{"formula": "V_O in a-In-Zn-O (In:Zn = 1:1)", "case": "162-atom supercell, sample 4, EF at the CBM, referenced to ½O₂", "xc": "HSE06", "remark": "a learned potential made the glass; not checked against measurements", "formation energy at the most stable site in charge state +2 [eV]": 1.34, "formation energy at the most stable site in charge state 0 [eV]": 1.96}
{"formula": "interstitial H in amorphous In-Zn oxide (In:Zn = 2:1)", "case": "168-atom sample no. 4, Fermi level at the conduction band minimum, against ½H2", "xc": "r2SCAN", "remark": "a learned potential made the glass; not checked against measurements; the trap may ionise in a larger cell", "formation energy of a hydroxyl with two nearby trapped electrons at the most stable site in charge state -1 [eV]": 0.46}
{"formula": "hydrogen interstitial defect in a-In-Ga-O, In/Ga = 1/1", "case": "180-atom supercell, sample 6, EF at the CBM, referenced to ½H₂", "xc": "DD-PBE0", "remark": "a learned potential made the glass; not checked against measurements", "formation energy at the most stable site in charge state +1 [eV]": -0.65, "defect formation energy at the lowest-energy site (q = -1, only the hydride counted for q = -1) [eV]": 0.56}
{"formula": "H interstitial in low-density amorphous InGaZnO₄ (4.75 g/cm³)", "case": "168-atom supercell, sample 4, EF at the CBM, referenced to ½H₂", "xc": "r2SCAN", "remark": "a learned potential made the glass; not checked against measurements", "formation energy at the most stable site in charge state +1 [eV]": -1.15, "defect formation energy at the lowest-energy site (q = -1, only the hydride counted for q = -1) [eV]": 0.16, "formation energy of a hydroxyl with two nearby trapped electrons at the most stable site in charge state -1 [eV]": -0.16}
{"formula": "V_O in a-Ga-Zn-O (Ga:Zn = 5:1)", "case": "174-atom supercell, sample 6, EF at the CBM, referenced to ½O₂", "xc": "HISS", "remark": "a learned potential made the glass; not checked against measurements", "formation energy at the most stable site in charge state +2 [eV]": 4.75, "formation energy at the most stable site in charge state 0 [eV]": 3.08}
{"formula": "hydrogen interstitial defect in a-In-Zn-O, In/Zn = 1/3", "case": "153-atom supercell, sample 2, EF at the CBM, referenced to ½H₂", "xc": "DD-PBE0", "remark": "a learned potential made the glass; not checked against measurements", "formation energy at the most stable site in charge state +1 [eV]": -1.14, "defect formation energy at the lowest-energy site (q = -1, only the hydride counted for q = -1) [eV]": 0.71}
{"formula": "oxygen vacancy in amorphous In–Ga–Zn–O (In:Ga:Zn = 1:2:1)", "case": "171-atom supercell, sample 2, EF at the CBM, referenced to ½O₂", "xc": "HSE06 (relaxed in HSE06)", "remark": "a learned potential made the glass; not checked against measurements", "formation energy at the most stable site in charge state 0 [eV]": 2.52}
{"formula": "oxygen vacancy in amorphous In–Ga–Zn–O (In:Ga:Zn = 1:4:1)", "case": "174-atom supercell, sample 3, EF at the CBM, referenced to ½O₂", "xc": "r2SCAN", "remark": "a learned potential made the glass; not checked against measurements", "formation energy at the most stable site in charge state +2 [eV]": 2.74, "formation energy at the most stable site in charge state 0 [eV]": 2.85}